At the DFT-r2SCAN level, SrAu5Al (I-4m2) shows a calculated density of 13.3 g/cm³.
At the DFT-r2SCAN level, MnPdAu4 (C2/m) (remark: elastically unstable) shows a calculated density of 15.6 g/cm³.
According to DFT-r2SCAN, Rb7Au5O2 (Immm) has a calculated density of 6.11 g/cm³.
When PuO2 (Fm-3m) is measured, the density is 11.46 g/cm³ (298 K). At the DFT-r2SCAN level, fluorite plutonium(IV) oxide shows a calculated density of 11.6 g/cm³.
According to DFT-r2SCAN, Ti6Co7Ga16 (I4/mmm) (remark: metallic, and in good metals electrons carry most of the heat) has a calculated density of 7.52 g/cm³, a longitudinal sound velocity of 5.45 km s⁻¹, a shear sound velocity of 2.98 km s⁻¹, an average sound velocity of 3.32 km s⁻¹, a Debye temperature of 412 K and a minimum lattice contribution to the thermal conductivity of 1.1 W/(m K).
According to DFT-r2SCAN, SrYCuSe3 (Cmcm) (remark: elastically unstable) has a calculated density of 5.39 g/cm³.
At the r2SCAN+rVV10 level, Ba2PdAu3Sb4 (P-4m2) shows a calculated density of 9.39 g/cm³.
According to r2SCAN+U, Ba2FeWO6 (Immm) has a calculated density of 7.45 g/cm³.
According to DFT-r2SCAN, PdAl6 (Cmcm) has a calculated density of 3.96 g/cm³.
According to r2SCAN+U, cubic lanthanum titanium trioxide has a calculated density of 6.34 g/cm³.
At the DFT-r2SCAN level, ordered CaCu2Sn1.5Ge0.5 (P-4m2) shows a calculated density of 6.30 g/cm³.
At the DFT-r2SCAN level, Ca2Ga7Ge (P-4m2) (remark: elastically unstable) shows a calculated density of 5.27 g/cm³.
According to DFT-r2SCAN, LaSbO (C2/m) (remark: elastically unstable) has a calculated density of 6.43 g/cm³.
At the DFT-r2SCAN level, Rh2Pd3 (R-3m) shows a calculated density of 12.1 g/cm³.
According to DFT-r2SCAN, Cr8Rh (I4/mmm) has a calculated density of 7.25 g/cm³.
According to DFT-r2SCAN, Ca5V3O13 (P63/m) has a calculated density of 3.21 g/cm³.